GGA-PBEsol run on Ag2 F5 Pd1 (P-1), neutral Pd vacancy, 32-atom cell finished: total magnetic moment per cell = 0.001 Bohr magnetons, maximum atom-resolved spin moment = 0.453 Bohr magnetons
PBEsol+DMFT run on Hf1 S6 V1 Zr1 (R3), neutral vanadium vacancy, 36-atom cell finished: highest long-lived on-site d-electron moment in the paramagnetic (PM) phase = 0.133 Bohr magnetons, largest unscreened (instantaneous) d-shell local moment = 1.734 Bohr magnetons
DFT-LDA run on caesium selenide (Cs2Se), slab model of the (010) surface, about 10 Å thick, with Rb for the outermost Cs finished: calculated direct band gap = 1.823 eV
r²SCAN run on Pb3 Se2 Sn2 Te3 (C2/m), (100) facet, 19.1 Å film finished: calculated direct band gap = 0.340 eV